1. monoclinic Pb1 S2 Se1 Te1 Zn3 (Pm, no. 6): DFT (LDA) calculated band-gap energy 0.94 eV